First-principles data

PaCs2OBr5 (space group I4mm); r2SCAN+rVV10 shifted to the HSE06 gap; long-wavelength refractive index: 1.78; high-frequency relative permittivity: 3.17; n at 589 nm: 1.82; optical birefringence (λ → ∞): 0.001; birefringence (λ = 589 nm): 0.003; Abbe number: 30
Rb3Ca2NpO6 (rubidium calcium neptunium oxide) (space group C2/m); r2SCAN shifted to the HSE06 gap; long-wavelength refractive index: 1.81; high-frequency relative permittivity: 3.26; n at 589 nm: 1.84; optical birefringence (λ → ∞): 0.049; birefringence (λ = 589 nm): 0.054; Abbe number: 38
Pb2InNpBr8 (lead indium neptunium bromide) (space group P2/m); r2SCAN+rVV10 shifted to the HSE06 gap; long-wavelength refractive index: 2.04; high-frequency relative permittivity: 4.15; n at 589 nm: 2.12; optical birefringence (λ → ∞): 0.058; birefringence (λ = 589 nm): 0.064; Abbe number: 17
Rb3Ce2AcTe6 (space group C2/m); r2SCAN+rVV10 shifted to the HSE06 gap; long-wavelength refractive index: 2.20; high-frequency relative permittivity: 4.82; n at 589 nm: 2.30; optical birefringence (λ → ∞): 0.107; birefringence (λ = 589 nm): 0.138; direct absorption edge (α = 1 μm⁻¹): 3.66 eV